Simulation summary

Task: estimate the B2GP-PLYP-D3(BJ)//ωB97X-D3(BJ) result for the gas-phase dissociative ionization e⁻ + CrO2(OH)(OtBu) → CrO2(OtBu)⁺ + OH + 2 e⁻ (remark: not checked against measurements).
Answer: minimum energy thermochemically required for the reaction at 0 K 12.53 eV

Q: What does LAK on r²SCAN geometries give for an In atom (bonded to 5 O at 2.08 to 2.21 Å) in amorphous In-Ga-Zn oxide (In:Ga:Zn = 5:1:3) (defect-free, quenched sample 5) (remark: such values missed their lab check, which had only other elements; a learned potential made the glass)?
A: The ¹¹⁵In NQCC (C_Q) is 256 MHz.

Q: What does RPBE//r²SCAN+rVV10 give for the reaction Cl* + H* → HCl(g) (recombinative desorption) at two bonded surface atoms (Al-Cl and As-H) on AlAs(110) slab, otherwise clean (lateral cell size 1.36 nm²) (remark: r2SCAN+rVV10 missed its lab check on barriers)?
A: The activation energy is 1.44 eV, the reverse barrier height measured from the adsorbed product state is 0.18 eV and the effective barrier with desorption included (largest climb from any state to a later one along the reaction path) is 1.44 eV.

Task: estimate the r²SCAN+rVV10 result for the reaction Si-O + CH3OH → Si-OCH3 + H-O of one molecule with one Si-O bond in amorphous Si2N2O (at one 1.61 Å bond picked as typical, with the attacked Si bonded to 3 O and 1 N, and the leaving O to 2 Si at an angle of 114° to the bond) (remark: a learned potential made the glass).
Answer: ZPE(pre-reaction complex) − ZPE(free molecule) − ZPE(empty glass) 0.17 eV

Q: What does HSE give for substitutional B on the Al site complexed with substitutional Mg on the Al site in aluminum nitride (charge +1, spin 1, about Cs symmetry, nucleus: N with 3 Al at 1.91 Å and 1 Mg at 2.35 Å, 5.21 Å from the atom with the most spin)?
A: The smallest-magnitude principal value of the ¹⁴N hyperfine tensor is -7.48 MHz, the nitrogen-14 hyperfine interaction tensor eigenvalue with the middle absolute value is -7.48 MHz, the largest-magnitude principal value of the ¹⁴N hyperfine tensor is 40.1 MHz and the core-polarization contribution to the ¹⁴N isotropic hyperfine coupling constant is -15.7 MHz.

Q: What does r²SCAN + T-matrix and Boltzmann transport give for substitutional Au on the Hf site in m-hafnium oxide (charge state -3, off-site Au (interstitial–vacancy-like), free-carrier scattering neglected, defect concentration 1×10²⁰ cm⁻³, 300 K, RTA) (remark: this method missed its lab check on dopants that give free carriers; the defect's scattering is probably a little low; the host's anharmonic force constants fit less well than usual)?
A: The upper cutoff frequency for 50% of the cumulative phonon thermal conductivity is 2.3 THz and the phonon mean free path (MFP) at which cumulative κ reaches 50% of the total is 16 nm.

Task: estimate the r²SCAN result for substitutional Ag on the Zr site in m-zirconia (spin state with total moment 0 μB for defect charge +1 and 1 μB for defect charge 0) (remark: the same atoms are lower as another defect; the spin is unsure; one charge is never the lowest (negative U); the carrier changes its orbital on the way; one vibration describes it poorly; from an extrapolated curve; such barriers missed their lab check, and real ones can be far lower).
Answer: classical electron trapping barrier from configuration-coordinate potential energy curves, defect charge +1 before capture 0.11 eV and Marcus electron-capture barrier, q = +1 0.14 eV

Q: What does RPBE give for Nb_6 on tetragonal W₂N (β-Mo₂N type), clean (001) surface (prior to any reaction with the substrate) (remark: the same calculation in r2SCAN+rVV10 missed its lab check; a larger cell may hold a lower, longer shape; rests on an intact structure that is metastable against reacting with the surface; the surface is metastable, as it has a lower form)?
A: The total energy difference, heaped or upright configuration minus flat-lying configuration is 0.44 eV.

Q: What does r²SCAN give for an In atom (bonded to 5 O; 3.51 Å from the defect) at an O vacancy holding one H (charge -1; as H on metal; the missing O was bonded to 2 In and 2 Zn; nearest metals Zn at 1.7 Å, In at 2.2 Å, Zn at 2.3 Å, In at 2.6 Å and Zn at 3.7 Å) in amorphous In-Ga-Zn oxide (In:Ga:Zn = 3:1:1) (remark: such values missed their lab check, which had only other elements; a learned potential made the glass; it may ionize in a larger cell; metals trap two of the electrons, and in HSE06 such forms are almost never as stable as charge +1)?
A: The ¹¹⁵In NQCC (C_Q) is 217 MHz and the η (EFG) is 0.81.

Task: estimate the DD-PBE0 on HSE06 geometries result for substitutional B on the Si site complexed with C on the Si site in 3C-silicon carbide (3C polytype, charge 0, spin 1/2, about Cs symmetry, nucleus: C with 1 C at 1.68 Å and 3 Si at 1.92 to 1.93 Å, 2.55 Å from the atom with the most spin).
Answer: carbon-13 contact hyperfine coupling 43.0 MHz, ¹³C anisotropic hyperfine parameter b (A∥ = a + 2b) 5.53 MHz and site spin magnetisation (Voronoi-cell integration) 0.052 electrons

Task: estimate the r²SCAN result for substitutional Si on the Al site complexed with an O monovacancy in θ-alumina (charge state -1, 3-fold coordinated O site, C1 symmetry).
Answer: average distance between the defect Si atom and 2 neighboring O atoms 1.741 Å and total magnetic moment (spin contribution) 0 Bohr magnetons

Q: What does r²SCAN give for interstitial S in Ta2N (space group P-31m) (most stable site, S takes a site of N and pushes that atom out, S next to 6 Ta and 1 N, host N displaced off the lattice sites, S taken from S2 gas) (remark: not checked against measurements; the lowest interstitial has a host atom off its site, which may take a high barrier to reach; in the undisturbed crystal it would dissolve less, bind to vacancies more strongly and perhaps move faster)?
A: The energy of solution ΔE_sol (ZPE not included) is 2.15 eV and the ZPE-corrected solution energy is 2.22 eV.